Relaxed structures from a DFT study of hexafluoroacetylacetone (enol) adsorbed on a free monolayer of h-BN

They can include metastable forms and reference structures, such as a clean host or a free molecule. Learned potentials proposed many of the starting structures, and made any amorphous part.

A slab (B25C5F6H2N25O2), relaxed in r2SCAN+rVV10 with the first atom held:
65
Lattice="12.5026 0 0 -6.2513 10.8276 0 0 0 21" pbc="T T F"
B 0 1.444 5.028
N 1.251 0.723 5.042
N 8.754 0.722 5.017
N 11.254 0.722 5.015
B 2.501 1.445 5.043
B 5.002 1.445 5.047
B 7.505 1.442 5.037
B 10.004 1.441 5.024
N 0.001 2.888 5.023
N 2.502 2.888 5.031
N 5.002 2.888 5.025
N 7.503 2.888 5.037
N 10.003 2.888 5.044
B -1.247 3.611 5.027
B 1.251 3.61 5.027
B 3.752 3.61 5.024
B 6.251 3.608 5.029
B 8.753 3.61 5.032
N -1.249 5.054 5.018
N 1.251 5.053 5.027
N 3.752 5.053 5.015
N 6.254 5.052 5.042
N 8.754 5.054 5.031
B -2.497 5.776 5.031
B 0.002 5.775 5.03
B 2.502 5.775 5.027
B 5.001 5.775 5.033
B 7.504 5.776 5.038
N -2.499 7.219 5.048
N 0.002 7.219 5.043
N 2.502 7.219 5.038
N 5.003 7.218 5.042
N 7.503 7.219 5.045
B 1.252 7.941 5.045
B 3.752 7.941 5.04
B 6.252 7.941 5.047
N 1.252 9.384 5.048
N 3.752 9.384 5.035
N 6.253 9.384 5.044
B -5 10.107 5.048
B 2.503 10.106 5.035
B 5.002 10.106 5.032
N 3.752 0.723 5.053
N 6.253 0.723 5.058
B -3.749 7.941 5.05
B -1.248 7.941 5.051
N -3.749 9.385 5.056
N -1.249 9.385 5.059
B -2.499 10.107 5.058
B 0.002 10.106 5.057
F 4.88 5.006 7.926
F 11.172 1.802 7.962
F -1.43 3.97 8.002
O 8.51 1.661 8.127
H 6.975 2.067 8.125
O 6.265 2.786 8.215
F 6.647 6.24 8.179
C 9.025 2.775 8.282
C 6.927 3.903 8.342
C 8.289 3.993 8.357
C 10.547 2.841 8.506
H 8.781 4.947 8.462
C 6.039 5.115 8.574
F 10.792 2.835 9.829
F 5.769 5.229 9.884

A slab (B25C5F6H2N25O2), relaxed in r2SCAN+rVV10 with the first atom held:
65
Lattice="12.5026 0 0 -6.2513 10.8276 0 0 0 21" pbc="T T F"
B 0 1.444 5.028
N 1.25 0.722 5.034
N 3.751 0.721 5.02
N 6.252 0.722 4.982
N 8.752 0.722 5.006
N 11.252 0.722 5.03
B 2.5 1.444 5.027
B 5.002 1.443 5.005
B 7.502 1.444 4.995
B 10.002 1.444 5.016
N 0 2.887 5.009
N 2.5 2.887 5.02
N 5.001 2.887 5.011
N 7.502 2.888 4.999
N 10.002 2.888 5.006
B -1.25 3.607 5.011
B 1.25 3.609 5.011
B 3.75 3.609 5.019
B 6.251 3.609 5.006
B 8.752 3.609 4.999
N -1.25 5.054 5.02
N 1.25 5.053 4.995
N 3.75 5.053 5.021
N 6.251 5.053 5.011
N 8.751 5.053 4.988
B -2.503 5.774 5
B 0.003 5.773 5.005
B 2.5 5.774 5.017
B 5 5.774 5.022
B 7.501 5.774 5.005
N -2.501 7.218 5.002
N 0 7.218 5.009
N 2.5 7.219 5.028
N 5 7.219 5.03
N 7.501 7.219 5.019
B -3.752 7.941 5.013
B -1.251 7.939 5.005
B 1.251 7.942 5.009
B 3.751 7.941 5.03
B 6.25 7.941 5.029
N -3.751 9.384 5.023
N -1.25 9.383 5.016
N 1.25 9.385 4.994
N 3.75 9.384 5.028
N 6.251 9.384 5.036
B -5.002 10.106 5.033
B -2.502 10.107 5.02
B 0.002 10.107 4.995
B 2.501 10.107 5.01
B 5.001 10.106 5.034
F -0.545 10.636 7.879
F -0.955 3.585 7.984
F 9.728 4.766 7.967
O 0.506 5.811 8.118
H 0.933 7.337 8.1
O 0.676 8.316 8.182
F -2.498 9.738 8.177
C -0.715 5.934 8.272
C -1.392 7.186 8.341
C -0.622 8.314 8.316
H -2.463 7.248 8.449
C -1.546 4.657 8.5
C -1.213 9.695 8.547
F -1.693 4.462 9.822
F -1.149 9.996 9.855

A slab (B25C5F6H2N25O2), relaxed in r2SCAN+rVV10 with the first atom held:
65
Lattice="12.5026 0 0 -6.2513 10.8276 0 0 0 21" pbc="T T F"
B 0 1.444 5.028
N 1.25 0.723 5.049
N 6.252 0.722 5.043
N 8.752 0.723 5.027
N 11.253 0.723 5.028
B 7.502 1.444 5.038
B 10.003 1.444 5.021
N 0 2.889 5.001
N 2.501 2.888 5.039
N 7.502 2.888 5.045
N 10.002 2.888 5.007
B -1.251 3.608 5
B 1.251 3.608 5.018
B 3.752 3.61 5.044
B 8.752 3.61 5.034
N -1.25 5.053 5.018
N 1.251 5.053 5.02
N 3.751 5.053 5.037
N 8.752 5.054 5.049
B -2.501 5.775 5.045
B 0.001 5.775 5.014
B 2.503 5.776 5.021
N 0.001 7.219 5.021
N 2.501 7.219 5.003
N 5.001 7.219 5.049
B -1.25 7.942 5.044
B 1.253 7.943 4.999
B 3.751 7.941 5.029
N -1.25 9.384 5.044
N 1.251 9.385 5.001
N 3.751 9.385 5.026
B 0.001 10.106 5.029
B 2.501 10.106 5.018
B 5.001 10.107 5.04
N 3.751 0.722 5.058
B 2.501 1.444 5.051
B 5.002 1.444 5.053
N 5.002 2.888 5.055
B 6.252 3.61 5.055
N 6.252 5.054 5.06
B 5.001 5.776 5.052
B 7.501 5.776 5.062
N -2.499 7.219 5.066
N 7.502 7.219 5.071
B -3.751 7.941 5.071
B 6.251 7.941 5.062
N -3.75 9.384 5.07
N 6.252 9.385 5.058
B -5.001 10.107 5.062
B -2.5 10.106 5.059
F -1.183 2.45 7.91
F 0.14 8.597 8
F 2.31 8.592 7.967
H 1.849 4.416 8.098
O 2.324 5.928 8.114
O 1.099 3.736 8.183
F -2.334 4.271 8.168
C 0.014 4.447 8.326
C 1.236 6.491 8.277
C -0.014 5.812 8.355
H -0.945 6.345 8.466
C 1.241 8.016 8.506
C -1.236 3.612 8.559
F 1.254 8.256 9.829
F -1.358 3.347 9.87

A slab (B25C5F6H2N25O2), relaxed in r2SCAN+rVV10 with the first atom held:
65
Lattice="12.5026 0 0 -6.2513 10.8276 0 0 0 21" pbc="T T F"
B 0 1.444 5.028
N 1.251 0.723 5.029
N 3.752 0.724 5.047
N 6.254 0.724 5.013
N 8.754 0.723 5.031
N 11.254 0.723 5.019
B 2.501 1.445 5.035
B 5.005 1.446 5.027
B 7.504 1.445 5.026
B 10.004 1.445 5.03
N 0.003 2.889 5.047
N 2.502 2.889 5.04
N 5.003 2.889 5.025
N 7.504 2.889 5.035
N 10.005 2.889 5.034
B -1.25 3.612 5.037
B 1.252 3.614 5.035
B 3.755 3.611 5.041
B 6.254 3.61 5.04
B 8.754 3.611 5.042
N -1.249 5.055 5.031
N 1.252 5.054 5.028
B -2.498 5.776 5.047
B 0.001 5.776 5.039
N 0.002 7.22 5.048
N -3.749 9.385 5.046
N -1.249 9.386 5.045
N 1.252 9.386 5.043
N 3.752 9.385 5.045
N 6.253 9.385 5.047
B -4.999 10.106 5.039
B -2.498 10.106 5.046
B 0.002 10.108 5.035
B 2.502 10.107 5.039
B 5.002 10.107 5.036
N 3.752 5.053 5.061
N 6.253 5.054 5.056
N 8.754 5.054 5.051
B 2.501 5.776 5.052
B 5.003 5.776 5.062
B 7.504 5.776 5.058
N -2.499 7.22 5.053
N 2.502 7.22 5.056
N 5.003 7.219 5.062
N 7.503 7.22 5.06
B -3.749 7.941 5.054
B -1.248 7.942 5.05
B 1.252 7.942 5.051
B 3.752 7.941 5.056
B 6.253 7.941 5.057
F 5.207 0.59 7.908
F -0.964 1.75 7.996
F -1.02 3.919 8.007
H 3.164 3.571 8.143
O 3.864 2.839 8.22
O 1.641 4.003 8.161
F -2.83 10.218 8.184
C 3.185 1.732 8.345
C 1.107 2.897 8.305
C 1.821 1.665 8.367
H 1.313 0.719 8.467
C -0.417 2.856 8.528
C 4.054 0.505 8.569
F -0.663 2.836 9.85
F 4.335 0.39 9.877
